harmonic transition-state theory on rev-vdW-DF2 gives the reaction Ru(C2H5)Cp(CO)2* → Ru(cyclo[CCHCHCHCH])(C2H5)(CO)2* + H* on Ru(10-15) precovered with 8.9 CO per nm² (periodic surface cell of 1.69 square nanometres) (remark: this method missed its lab check on clean surfaces' barriers; the barrier may be far too high, as the path may not begin at the reactant's lowest pose; any barrier to entering the layer is left out; may be too fast, as any rise to the separated fragments isn't counted) a decadic logarithm of the reactive sticking coefficient at 300 °C in the absence of blocking by the layer of 0.0. harmonic transition-state theory on RPBE//rev-vdW-DF2 gives the dissociative step H₂* → 2 H* on the Rh(211) slab precovered to 2.2 hfac nm⁻² (1.78 nm² cell, hfac: hexafluoroacetylacetonate) (remark: the search may have missed a lower arrangement of the layer; any barrier to entering the layer is left out) a decadic logarithm of the reactive sticking coefficient at 300 °C in the absence of blocking by the layer of -2.9.